DFT results

Within DFT-r2SCAN, Y interface diffusion at the Rh(111) ∥ α-Al2O3(0001) CSL interface (Al-terminated) (3:1 supercell match, relative rotation 30°, with the strain (-2.2% and -2.2%) applied to Al2O3) (remark: this method missed its lab check; an idealized interface; the cell's two interfaces act on each other across the thin layer) is found to have a segregation energy from its most stable site in bulk Rh (negative if bound) of -2.09 eV.
Sn GB diffusion in fcc Rh (along the Σ3(112)[1-10] STGB) was studied in DFT-r2SCAN (remark: this method missed its lab check), where its segregation energy from its most stable site in bulk Rh (negative if bound) equals -0.30 eV.
O diffusion along the coincidence interface of Rh(111) with N-terminated TiN(111) (matched at 16:13 surface cells, rotated by 13.9°, TiN strained by -0.4% and -0.4%) was studied in DFT-r2SCAN (remark: this method missed its lab check; an idealized interface; metastable, as the host can rebuild around the defect), where its segregation energy from its most stable site in bulk Rh (negative if bound) equals -1.21 eV.
Within DFT-r2SCAN, Al diffusion along the coincidence interface of Rh(111) with Si-terminated 3C-SiC(111) (matched at 4:3 surface cells, rotated by 30°, SiC strained by 0.7% and 0.7%) (remark: this method missed its lab check; an idealized interface) is found to have a segregation energy from its most stable site in bulk Rh (negative if bound) of -0.07 eV.
Within RPBE, Be transport along the coincidence interface of Rh(111) with SiO2(0001) (α-quartz, O-terminated) (13:4 supercell match, relative rotation 13.9°, with the strain (-1.5% and -1.5%) applied to SiO2) (remark: the same calculation in r2SCAN missed its lab check; an idealized interface) is found to have a segregation energy from its most stable site in bulk Rh (negative if bound) of -2.97 eV.
S diffusion along the coincidence interface of Rh(111) with N-terminated WC-type TaN(0001) (16:13 supercell match, relative rotation 13.9°, with the strain (1.5% and 1.5%) applied to TaN) was studied in RPBE (remark: the same calculation in r2SCAN missed its lab check; an idealized interface), where its segregation energy from its most stable site in bulk Rh (negative if bound) equals -1.44 eV.